Calculated properties

With HISS, we obtain for Sn₃Ge₄ (No. 1) a DOS near EF (about ±0.4 eV) of 0.032 states/eV per atom.
With GGA-PBEsol, we obtain for a Mn atom occupying a Ti lattice site in B2 RuTi (No. 221) (with 6.25% manganese) a DOS near EF (about ±0.4 eV) of 0.363 states/eV per atom, a spin polarisation of the electronic states near the Fermi level of 23.41 %, a total magnetic moment per cell of 3.845 μB and a maximum site-projected spin moment of 3.416 μB.
With GGA-PBEsol, we obtain for NbTi₂ScC₄ (No. 74) a DOS near EF (about ±0.4 eV) of 0.179 states/eV per atom and a highest Gamma-point phonon wavenumber of the calculated cell of 764.3 1/cm.
Calculations on a Sn atom occupying a Ti lattice site in AgTi₂ (No. 139) (1/18 substitution) with optB86b-vdW yield a DOS near EF (about ±0.4 eV) of 0.850 states/eV per atom.
With GGA-PBEsol, we obtain for Tl substituting for Ga in LaPdGaAl (R3m) (1 in 8) a DOS near EF (about ±0.4 eV) of 0.686 states/eV per atom.
With r²SCAN, we obtain for a Bi atom occupying a Sn lattice site (site 3 of 3) in Sn₅Se₇ (No. 12) (with 6.67% bismuth) a DOS near EF (about ±0.4 eV) of 0.287 states/eV per atom.
Calculations on NbRh2Al (P4/mmm) with GGA-PBEsol yield a DOS near EF (about ±0.4 eV) of 0.530 states/eV per atom.
With optPBE-vdW, we obtain for a neutral vacant Fe site (site 2 of 4) in NiFe₇ (No. 166) (supercell size: 32 atoms) a DOS near EF (about ±0.4 eV) of 1.003 states/eV per atom, a spin polarisation of the electronic states near the Fermi level of -28.10 %, a total magnetic moment per cell of 71.07 μB and a maximum site-projected spin moment of 2.736 μB.
Calculations on the neutral O interstitial in Ni₂PtB (No. 63) (supercell size: 24 atoms) with PBEsol+U yield a DOS near EF (about ±0.4 eV) of 0.456 states/eV per atom.
With optB88-vdW, we obtain for a neutral vacant Ti site in AlTi₂Sr₃O₉ (No. 164) (supercell size: 45 atoms) a DOS near EF (about ±0.4 eV) of 0.670 states/eV per atom.
Calculations on a Mn atom occupying a Co lattice site in Pt₇Co (No. 225) (1/4 substitution) with GGA-PBEsol yield a DOS near EF (about ±0.4 eV) of 1.286 states/eV per atom, a spin polarisation of the electronic states near the Fermi level of -25.28 %, a total magnetic moment per cell of 16.53 μB and a maximum site-projected spin moment of 3.974 μB.
With HSE, we obtain for a Pt atom occupying a Ni lattice site in NiIrBaSi₂ (No. 119) (1/5 substitution) a DOS near EF (about ±0.4 eV) of 0.392 states/eV per atom.
With TM, we obtain for Co substituting for Cr in TiCr2 (Fd-3m) (25% Co) a DOS near EF (about ±0.4 eV) of 1.130 states/eV per atom.
With LDA, we obtain for a neutral N interstitial in Cr7Se8 (C2/m) (30-atom cell) a DOS near EF (about ±0.4 eV) of 0.580 states/eV per atom, a spin polarisation of the electronic states near the Fermi level of 5.25 %, a total magnetic moment per cell of 7.549 μB and a maximum site-projected spin moment of 3.238 μB.
Calculations on TiW7 (P4/mmm) with HISS yield a DOS near EF (about ±0.4 eV) of 0.331 states/eV per atom.
With r²SCAN+D3(BJ), we obtain for Bi substituting for Te (site 3 of 4) in HfSnTe4 (P3m1) (1 in 16) a DOS near EF (about ±0.4 eV) of 0.355 states/eV per atom.